(110)-oriented α-chromium metal surface, 6.0 Å slab | PBEsol (remark: doubtful) | DOS within ~0.2 eV of E_F 1.179 states/eV per atom
(10-10)-oriented hcp ruthenium metal surface, 9.3 Å slab | PBE | DOS within ~0.2 eV of E_F 1.241 states/eV per atom
Pt3Zn, (111)-oriented film, about 9 Å thick, with aluminum in place of the outermost zinc | PBE | DOS within ~0.2 eV of E_F 0.844 states/eV per atom
(100)-oriented VMoCo2Si2 surface (No. 31), 5.3 Å slab | PBEsol | DOS within ~0.2 eV of E_F 1.148 states/eV per atom
(110)-oriented Al2CoCu surface (No. 123), 8.0 Å slab | r2SCAN | DOS within ~0.2 eV of E_F 0.532 states/eV per atom
Ni2Si (Pnma), (010) surface, 5.6 Å film | PBE | DOS within ~0.2 eV of E_F 0.615 states/eV per atom
(100)-oriented AgCu2AuSn2 surface (No. 107), 4.1 Å slab | PBEsol (remark: doubtful) | DOS within ~0.2 eV of E_F 0.495 states/eV per atom
PtNiAl3 (No. 156) | LDA | DOS within ~0.2 eV of E_F 0.216 states/eV per atom